{"formula": "Hf2 O8 Si1 Zr1", "sg": "Amm2, No. 38", "xc": "r2SCANh", "calculated energy band gap [eV]": 5.0}